Calculated properties

A neutral Ag-on-Se antisite (next to 3 Cr and 1 In) in AgInCr4Se8 [F-43m] (28-atom cell) was studied in DFT (PBEsol), where its mean outward shift of the defect site's first shell of neighbours equals 0.097 Å and its largest shift of a host atom equals 0.174 Å.